conversion of adsorbed CH$_2$CHCHCH and adsorbed oxygen into adsorbed CH$_2$CHCHC and adsorbed OH on Ru(10$\bar{1}$1)
functional: RPBE//rev-vdW-DF2
remark: not checked against measurements
reaction energy with each species adsorbed separately: -0.01 eV

decomposition of the OH adsorbate to H and O adatoms on molybdenum (321)
functional: optB88-vdW//rev-vdW-DF2
remark: not checked against measurements
reaction energy with each species adsorbed separately: -0.78 eV